First-principles data

At the r2SCAN level, ErTiSb (space group I4/mmm) shows a ΔEf of -0.86 eV atom⁻¹. According to r²SCAN+D4, Y2Bi2As2Se3 (space group #164) has a ΔEf of -1.01 eV atom⁻¹. At the PBEsol level, CoAuSn2 (space group #164) shows a ΔEf of -0.17 eV atom⁻¹. At the r²SCAN+rVV10 level, Cs2PbO2 (space group #2) shows a ΔEf of -1.43 eV atom⁻¹. According to r2SCAN, Sc4SeS4 (space group #12) has a ΔEf of -2.12 eV atom⁻¹. At the r2SCAN level, Nb3GaC2 (space group #194) shows a ΔEf of -0.64 eV atom⁻¹. According to HSE06, LaTeI (space group Pmmn) has a ΔEf of -1.78 eV atom⁻¹. At the r²SCAN+rVV10 level, BaLaCuTe3 (space group #63) shows a ΔEf of -1.52 eV atom⁻¹. According to r2SCAN, FePd2Pt5 (space group #139) has a ΔEf of -0.19 eV atom⁻¹. At the r2SCAN level, LuMg8Sb7F40 (space group #1) (spin-paired calculation) shows a ΔEf of -3.15 eV atom⁻¹. According to r²SCANh, Ag8Cd15Al8SnS32 (space group #82) has a ΔEf of -0.87 eV atom⁻¹. According to r2SCAN, Y4MgAg3 (space group Pmmm) has a ΔEf of -0.26 eV atom⁻¹.